Computed values

With r2SCAN+U, we obtain for RbPuSnI6 (P312) an E_form of -1.23 eV atom⁻¹.
With r2SCAN+rVV10, we obtain for tetragonal Sr5Bi2O2 (P4/mmm, tetragonal) a mean Bader basin volume V_Bader of Sr of 20.2 Å3, a mean Bader basin volume V_Bader of Bi of 58.3 Å3 and a mean Bader basin volume V_Bader of O of 19.6 Å3.
With r2SCAN, we obtain for tetragonal MgHf2Co3 (P4/mmm, tetragonal) a DOS at the Fermi level (SOC included) of 0.51 per eV per atom and an atomisation energy per atom including spin-orbit effects of 4.85 eV atom⁻¹.
With r2SCAN+rVV10, we obtain for hexagonal Na2CuAuTe2 (P-6m2, hexagonal) a dNN(Au–Te) of 2.62 Å, a dNN(Cu–Te) of 2.62 Å and a dNN(Na–Cu) of 3.33 Å.
With r2SCAN+rVV10, we obtain for monoclinic RbCuICl6 (C2, monoclinic) a distance to the convex hull of 91 meV/atom, a cohesive energy Ec of 2.48 eV atom⁻¹, a crystal density of 2.96 g cm⁻³ and a ΔHf (incl. SOC) of -0.891 eV atom⁻¹.
With r2SCAN, we obtain for monoclinic ordered OsAs1.5P0.5 (Pm, monoclinic) a theoretical energy gap of 0.79 eV.
Calculations on Na4HF3 (Pm-3m) with r2SCAN + spin-orbit coupling yield a r2SCAN Eg w/ SOC of 6.02 eV.
With r2SCAN, we obtain for LaAuGe (P63mc) a bare Drude plasma energy of 1.54 eV, an unscreened plasma energy (minimum over polarisation directions) of 0.95 eV, a lowest plasmon energy of 12.88 eV, a negative of the ratio of the real to the imaginary part of the permittivity at 633 nm of 0.04, a percentage of solar radiation absorbed by an opaque slab of 47 % and a visible light transmission (VLT) through a 10 nm film of 30 %.
Calculations on rhombohedral Sr2Ag12In5 (R-3m, rhombohedral) with r2SCAN yield a principal component of the electric field gradient at the strontium site of 1.68 ×10²¹ V/m², an asymmetry parameter η of the Sr EFG tensor of 0.00, an absolute value of the nuclear quadrupole coupling constant of strontium of 12.4 MHz and a frequency of the uppermost Sr NQR line of 2.06 MHz.
With r2SCAN+U, we obtain for monoclinic SrHfVO5 (C2/c, monoclinic) a ∂Eg/∂p of 4.8 meV/GPa, a theoretical V(dE_g/dV) of -0.49 eV, a theoretical aV (lowest direct gap) of -0.15 eV, a fractional change in magnetic moment per fractional change in volume of 0.13 and a bulk modulus of elasticity of 101 GPa.
Calculations on Mg6AuIn (P4/mmm) with r2SCAN yield an average interband ε₂ between 800 and 2500 nm of 48.
Calculations on B2 LaZn with r2SCAN yield a spectral position of the reflectivity minimum of 630 nm and a reflectivity at the dip wavelength of 58 %.